Calculated properties

When a (100) slab of HfTi₂N (Cmmm) (6.8 Å thick film) is calculated with r2SCAN+SOC, the DOS within ~0.2 eV of EF is 1.008 states/eV per atom.

When Ge₄Te₃SSe₄ (P1) is calculated with PET-MAD-S 1.6+D3(BJ) (machine-learned potential), the Voigt–Reuss–Hill shear modulus is 10.68 GPa, the E_VRH is 26.17 GPa, the highest Γ-point phonon frequency of the simulation cell is 361.6 1/cm and the Voigt-Reuss-Hill Poisson ratio ν_VRH is 0.225.

We ran r²SCAN on the (101) surface of Zr4GeSi (P4/mcc) (6.2 Å film) and found that its theoretical bandgap is 0.00 eV.

When WTiMo2S8 (Imm2) is calculated with DFT-LDA, the DOS within ~0.4 eV of EF is 0.295 states/eV per atom.